Computed values

r2SCAN run on PSe2Y3 (space group P-3m1, no. 164), (10-10) surface plane, thickness t = 13.8 Å finished: surface energy = 1.19 J m⁻²